Calculated properties

(101)-oriented Ba₂Sb surface (I4/mmm), half a plane of Ba termination above Ba and Sb
functional: r2SCAN+rVV10
work function: 2.37 eV

monoclinic MgBa₂Si₂O₇, Mg-on-Ba antisite
functional: r2SCAN with HSE06 band edges
emission width at 300 K (electron capture at charge +1): 0.75 eV

(001)-oriented Th₂O₉P₂ surface (Cmce), O termination above P, from the bulk band edges
functional: HSE06
ionization energy: 9.97 eV

(110)-oriented IrPtSr₂O₆ surface (C2/m), O termination above Sr, from the bulk band edges
functional: r²SCAN
electron affinity: 4.03 eV

Ga₂BiS₄ (P4/nnc), P dopant on a S site, at the defect's most favorable μ limit
functional: r2SCAN with HSE06 band edges
formation energy with Fermi level in mid gap: 0.75 eV

(100)-oriented Ni₂Sc₃Si₄ surface (Pnma), half a plane of Sc termination above Sc
functional: r²SCAN
outer atoms move out from slab middle (Sc): -0.07 Å

BaCuSeF (P4/nmm), Pm on Cu's site, in the growth that favours it most
functional: r2SCAN with HSE06 band edges
formation energy with Fermi level at valence band top (charge -4): 15.45 eV

SnZn₂Sc (P4/mmm), Sn–Zn exchange defect, charge: 0
functional: r²SCAN
energy to exchange two nearby atoms: 0.37 eV

PrRh2Ge2 (I4/mmm), (101) surface, ending in half a plane of Pr over Rh
functional: r²SCAN
outer atoms move out from slab middle (Pr): -0.23 Å

(001)-oriented UPr₂Se₅ surface (Pnma), Se termination above 3 Se
functional: r2SCAN+rVV10
remark: 4f levels left out
tensile surface stress averaged over directions: 1.4 N/m

Ti₂ZrN₄ (Cmcm)
functional: r²SCAN
nearest neighbours (Ti–N): 2.00 Å
nearest neighbours (Zr–N): 2.14 Å

(21-30)-oriented PtRb₂C₂ surface (P-3m1), Rb termination above PtC₂
functional: r²SCAN
surface energy: 0.35 J/m2

(010)-oriented SnSiS₃ surface (P2₁/c), Sn termination above S and S
functional: r2SCAN+rVV10
outer atoms move out from slab middle (Sn): -0.62 Å

Gd3ZnO (Pm-3m), (110) surface, ending in half a plane of Gd over GdZnO
functional: r²SCAN
moment within spheres of topmost atoms (Gd): 7.06 μB

alpha-Al₂O₃ (R-3c), pair made of a Zr dopant on an Al site and a Si dopant on an Al site
functional: r²SCAN
lowest energy found relative to the nearest pair (charge +2, 3.85 Å apart): 0.05 eV

(0001)-oriented Ba₃PN surface (P6₃/mmc), half a plane of N termination above Ba₃P, from the bulk band edges
functional: HSE06
ionization energy: 3.57 eV